At the r2SCAN meta-GGA level, the Si_2O≡Si• dangling bond with added OH, near the HfSiO4/Si(001) interface (0.6 Å into the Si from interface 2, the lower (001) face of Si against HfSiO4) (remark: one site in one model; the site was built around H, so may be tight; a lower structure may be missing; not checked against measurements) shows an E_pass with O2 and H2 molecules, EF at midgap of Si, negative means exothermic of -4.49 eV and an energy change on passivation by H2O, giving off 1/2 H2, with the Fermi level at the centre of the silicon band gap (negative if energy is released) of -2.01 eV.